crystal & symmetry & system & method & remark & formation energy [eV] \\
\hline
Tc2P3 & C2/m & neutral Tc vacancy (6-fold site), 30-atom cell, P-rich & r2SCAN & - & 1.79 \\
MgLa2YN & P4/mmm & neutral Mg vacancy, 30-atom cell, from the pure elements & PBEsol & - & 1.90 \\
Mn$_{2}$FePt$_{2}$Ni$_{7}$ & Cmmm & neutral Va$_{\mathrm{Pt}}$, 24-atom cell, from the pure elements & PET-OMat-S (machine-learned potential) & - & 2.35 \\
Ba$_{2}$OsH$_{6}$ & Fm$\bar{3}$m & neutral Va$_{\mathrm{Os}}$, 36-atom cell, from the pure elements & SevenNet-l3i5 (machine-learned potential) & - & 2.47 \\
HfFe4Pt & F-43m & neutral Pt-on-Fe antisite, 24-atom cell, from the pure elements & HSE06 & doubtful: it includes the strain energy of another functional's geometry & -1.13 \\
Ti$_{6}$InBi & Amm2 & neutral Va$_{\mathrm{Ti}}$ (site 4 of 4), 32-atom cell, from the pure elements & r2SCAN & - & 1.29 \\
ZrTiPt$_{2}$Si$_{2}$ & P$\bar{4}$m2 & neutral Va$_{\mathrm{Si}}$ (site 2 of 2), 48-atom cell, from the pure elements & LDA & doubtful: it includes the strain energy of another functional's geometry & 4.40 \\
Co$_{4}$NiCu$_{3}$ & R$\bar{3}$m & neutral Ni$_{\mathrm{Cu}}$, 32-atom cell, from the pure elements & PBEsol & - & -0.24 \\
TaPd & P4/mmm & neutral Ta vacancy, 32-atom cell, Ta-rich & PET-OMat-S (machine-learned potential) & - & 2.04 \\
AgNi$_{5}$Te$_{8}$ & I$\bar{4}$m2 & neutral Ag$_{\mathrm{Ni}}$ (4-fold site), 28-atom cell, from the pure elements & optB86b-vdW & doubtful: it includes the strain energy of another functional's geometry & 0.34 \\
TiW & Pmmn & neutral Ti vacancy (next to 6 Ti and 8 W), 32-atom cell, Ti-rich & HSE06 & doubtful: it includes the strain energy of another functional's geometry & 2.45 \\
NiCu3 & C2/m & neutral Cu vacancy (site 1 of 3), 32-atom cell, Ni-rich & HSE06 & doubtful: it includes the strain energy of another functional's geometry & 1.36 \\
TiFe$_{3}$Al$_{2}$ & P4/mmm & neutral Al$_{\mathrm{Ti}}$, 24-atom cell, from the pure elements & SevenNet-0 (machine-learned potential) & - & 0.31 \\
La2Pt3Sn & P63/mmc & neutral Pt-on-Sn antisite, 36-atom cell, from the pure elements & TM & doubtful: it includes the strain energy of another functional's geometry & 0.71 \\
HfGe$_{2}$Si$_{3}$N$_{8}$ & C2/m & neutral Va$_{\mathrm{N}}$ (next to 2 Ge and 2 Si), 56-atom cell, from the pure elements & r2SCAN & - & 3.84 \\
SnGe$_{4}$O$_{9}$ & C2 & neutral Ge$_{\mathrm{i}}$, 28-atom cell, from the pure elements & r2SCAN+SOC & doubtful: it includes the strain energy of another functional's geometry & 1.69 \\
Rb$_{2}$CdCl$_{2}$Br$_{2}$ & I4/mmm & neutral Cu$_{\mathrm{i}}$, 35-atom cell, from the pure elements & r2SCAN+rVV10 & - & 2.44 \\
Y$_{5}$NiPb$_{3}$ & P6$_{3}$/mcm & neutral Va$_{\mathrm{Pb}}$, 36-atom cell, from the pure elements & BLYP & doubtful: it includes the strain energy of another functional's geometry & 2.31 \\
Sc2Ga5Al & Pbam & neutral Al interstitial, 32-atom cell, from the pure elements & HSE06 & doubtful: it includes the strain energy of another functional's geometry & 2.58 \\
W$_{3}$CrCN$_{3}$ & P3m1 & neutral N$_{\mathrm{i}}$, 32-atom cell, from the pure elements & vdW-DF-cx & doubtful: it includes the strain energy of another functional's geometry & 3.34 \\
MgRhSi$_{2}$ & Cmcm & neutral Va$_{\mathrm{Si}}$, 32-atom cell, from the pure elements & HSE06 & doubtful: it includes the strain energy of another functional's geometry & 1.52 \\
PtPdCu$_{6}$ & P4/mmm & neutral Cu$_{\mathrm{Pd}}$, 32-atom cell, from the pure elements & PET-OMat-S (machine-learned potential) & - & 0.43 \\
LaAgZn2 & Fm-3m & neutral La vacancy, 32-atom cell, from the pure elements & r2SCAN & doubtful & 0.93 \\
La$_{8}$SiSb$_{5}$ & I$\bar{4}$ & neutral Va$_{\mathrm{La}}$ (3-fold site), 28-atom cell, from the pure elements & r2SCAN+SOC & doubtful: it includes the strain energy of another functional's geometry & 1.95 \\
La2Zn7Ga & P-4m2 & neutral La vacancy, 30-atom cell, from the pure elements & PBEsol & - & 3.81 \\
HfPtGe & Pnma & neutral Hf$_{\mathrm{Pt}}$, 24-atom cell, from the pure elements & HSE06 & doubtful: it includes the strain energy of another functional's geometry & 2.24 \\
Si$_{7}$C$_{3}$ & I$\bar{4}$m2 & neutral Va$_{\mathrm{Si}}$ (site 2 of 4), 50-atom cell, C-rich & PBEsol & - & -3.86 \\
ZrTi$_{4}$N$_{2}$ & R$\bar{3}$m & neutral Va$_{\mathrm{Ti}}$ (site 1 of 2), 28-atom cell, from the pure elements & r2SCAN & - & 3.03 \\
Cr$_{4}$GeSe$_{8}$ & F$\bar{4}$3m & neutral Se$_{\mathrm{i}}$, 26-atom cell, from the pure elements & PET-OMat-S (machine-learned potential) & - & 1.49 \\
Mg3Pd2Ag3 & P-62m & neutral Mg vacancy, 24-atom cell, from the pure elements & LDA & doubtful: it includes the strain energy of another functional's geometry & 2.52 \\
Sr$_{5}$SSe$_{4}$ & I4/mmm & neutral Va$_{\mathrm{Se}}$ (site 1 of 2), 30-atom cell, from the pure elements & r2SCAN & - & 5.18 \\
Pb$_{6}$SnS$_{7}$ & Immm & neutral Va$_{\mathrm{Pb}}$ (site 3 of 3), 28-atom cell, from the pure elements & SCAN & doubtful: it includes the strain energy of another functional's geometry & 1.76 \\